Calculated properties

gaseous Ru(CO), name: carbonylruthenium
functional: binary-encounter-Bethe (BEB) theory on G0W0 levels//ωB97X-D3(BJ)
remark: not checked against measurements
electron-impact ionization rate coefficient (Maxwellian electrons, kT = 2 eV): 1.1e-15 m³/s
electron-impact ionization rate coefficient (Maxwellian electrons, kT = 3 eV): 5.6e-15 m³/s
electron-impact ionization rate coefficient (Maxwellian electrons, kT = 5 eV): 2.5e-14 m³/s
electron-impact ionization rate coefficient (Maxwellian electrons, kT = 10 eV): 9.7e-14 m³/s

one Co adatom on strained Ag(111) (ε<sub>xx</sub> = ε<sub>yy</sub> = +1.5%)
functional: r2SCAN+rVV10
distance to the nearest Ag atom (at the easiest hop's saddle): 2.50 Å
height above the clean surface's outermost atom (at the easiest hop's saddle): 1.82 Å
Bader charge (at the easiest hop's saddle): 0.20 e
magnitude of its Hirshfeld spin moment (at the easiest hop's saddle): 2.16 μB

Ni3Si in Pm-3m, K on Ni's site, rich limits set by the pure elements or spontaneous vacancies, ignoring other compounds
functional: DFT-r2SCAN
remark: not checked against measurements
solution energy (Ni-rich, K from bulk K): 7.10 eV
solution energy (Si-rich, K from bulk K): 6.52 eV

Si<sub>3</sub>H<sub>8</sub>* → SiH<sub>3</sub>SiHSiH<sub>3</sub>* + H* step on Ni/Si-terminated NiSi(111) carrying 1.9 preadsorbed acetylacetonate (acac) ligands per nm², 1.54 nm² cell, acac: acetylacetonate
functional: r2SCAN+rVV10//rev-vdW-DF2
remark: the same calculation in rev-vdW-DF2 missed its lab check on clean surfaces' barriers; any barrier to entering the layer is left out; the top lies below the separated reactants or products
energy of the transition state relative to the gas-phase reactant: -0.59 eV

trisilylamine adsorbed on Si(110), with one H on each top Si atom, coverage 0.80 per nm², intact
functional: ωB97M-V//r2SCAN+rVV10
remark: not checked against measurements
adsorption energy (negative if bound): -0.48 eV

aqueous conversion of [WF(OH)4(H2O)]⁻ (octahedral, triplet) to [WF(OH)4]⁻ (trigonal bipyramidal, triplet), balanced by liquid water
functional: ωB97M-V/SMD//B3LYP-D4 with no outer waters
remark: not checked against measurements
standard Gibbs energy change at 25 °C: 0.1 kJ/mol

first intermediate in the aqueous cleavage of the Zn-O bond of Zn(OH)(H2O)2-OGa(OH)2(H2O) (a cluster model of an oxide of In, Ga, Zn or Sn, such as IGZO or ITO) by HF2⁻, 3 further explicit waters, etchant at 1 mol/L, a path on which the metal first binds the new group; at this point: with the bond whole and a new group other than water on the metal
functional: ωB97M-V/SMD//B3LYP-D4
Zn-O Wiberg bond order (bond to the leaving group): 0.12
Zn-F Wiberg bond order (new bond): 0.15

W_Zn-doped Zn<sub>2</sub>SnO<sub>4</sub> (P<sub>4122</sub>) at 6.25% site fraction, 1.5×10²¹ W/cm³, periodic array of neutral dopants, site beside 6 O, at the undoped r2SCAN lattice, site symmetry 2, no spin-orbit coupling
functional: DFT-r2SCAN
remark: not checked against measurements
Fermi level above the conduction band edge: 1.386 eV

zinc-blende SiGe, vacancy-H pair (Va<sub>Si</sub>–H<sub>i</sub>), an ordered alloy, net spin 0 μB at charge +1 and 1 μB at charge 0
functional: HISS
remark: such values missed their lab check
vertical emission energy if radiative (electron capture at charge +1): 1.06 eV
vertical photoionization energy (electron release from charge 0): 1.28 eV
vertical emission energy if radiative (hole capture at charge 0): 0.07 eV
vertical photoionization energy (hole release from charge +1): 0.29 eV

sapphire (Al<sub>2</sub>O<sub>3</sub>), Si-O pair (Si<sub>Al</sub>–O<sub>i</sub>), charge -3
functional: DFT-r2SCAN
remark: such values missed their lab check
initial-state O 1s binding-energy shift from the perfect crystal (one atom 0.2 Å from the defect's centre): -1.69 eV
initial-state O 1s binding-energy shift from the perfect crystal (one atom 2.1 Å from the defect's centre): -1.16 eV
initial-state O 1s binding-energy shift from the perfect crystal (one atom 2.2 Å from the defect's centre, the lower in value of 2 sorts there): -2.51 eV
initial-state O 1s binding-energy shift from the perfect crystal (one atom 2.2 Å from the defect's centre, the higher in value of 2 sorts there): -1.91 eV
initial-state O 1s binding-energy shift from the perfect crystal (one atom 2.5 Å from the defect's centre): -2.28 eV
initial-state O 1s binding-energy shift from the perfect crystal (one atom 3.5 Å from the defect's centre, the lower in value of 2 sorts there): -1.02 eV

bilayer of GaSe-type GaInSe2 (Se-In-Ga-Se from the bottom) on GaSe-type GaInSe2 (Se-Ga-In-Se from the bottom) in AbbA CbbC stacking, sites lettered from the bottom, anions in capitals
functional: r2SCAN+rVV10
remark: not checked against measurements
energy relative to AbbA BaaB stacking: 4.04 meV per unit cell
interlayer spacing between the facing atomic planes: 3.191 Å
interlayer breathing mode of rigid layers: 22.4 cm-1

amorphous In-Ga-Zn-O (In:Ga:Zn = 2:1:3), O atom (bonded to 1 In and 3 Zn; 2.60 Å from the defect) at two interstitial H from a split H2 (charge 0; as one H on metal and a hydroxyl; the metals nearest to either H are Zn at 1.7 Å, Zn at 1.8 Å, Zn at 2.2 Å, In at 2.6 Å and In at 2.8 Å)
functional: LAK on r2SCAN geometries
remark: such values missed their lab check; a learned potential made the glass
quadrupole coupling C_Q of ¹⁷O: -2.11 MHz